In<sub>2</sub>GaPSb<sub>2</sub> (I-4m2)
functional: PET-OMAD-S (machine-learned potential)
Hill shear modulus: 24.64 GPa
VRH-averaged elastic modulus E: 63.50 GPa
stiffness matrix element C11: 89.42 GPa
stiffness matrix element C12: 21.64 GPa
stiffness matrix element C13: 39.17 GPa
stiffness matrix element C33: 72.04 GPa

Ti3Pd (Pm-3n)
functional: MACE-MPA-0 (machine-learned potential)
lowest optical-branch frequency at the BZ center (negative for an imaginary mode): 112.3 cm^-1

1T-HfSe<sub>2</sub> (P-3m1), under uniaxial strain of +1.6% in the [1-100] direction, other dimensions fixed
functional: HSE06+D3
avg. NN distance r<sub>NN</sub>: 2.663 angstrom
distance from selenium to the closest atom in its first coordination shell: 2.663 angstrom
longest Se–X distance (X = first-shell neighbor): 2.675 angstrom

YCu<sub>3</sub>P<sub>2</sub> (P-3m1)
functional: hybrid DFT (HSE06)
theoretical band gap: 0.00 eV

HfNbNiSi<sub>3</sub> (Amm2)
functional: SCAN
density of states N(E) averaged over approximately E<sub>F</sub> ± 0.2 eV: 0.467 states/eV per atom

In<sub>3</sub>GaNSb<sub>3</sub> (R3m)
functional: DFT (r2SCAN)
cell volume per atom: 28.4 A^3/atom

ordered KIBr<sub>0.5</sub>Cl<sub>0.5</sub> (P1)
functional: HISS
cell volume per atom: 40.4 A^3/atom

Cs<sub>2</sub>TeI<sub>4</sub>Cl<sub>2</sub> (I4/mmm)
functional: DFT (r2SCAN)
cell volume per atom: 42.8 A^3/atom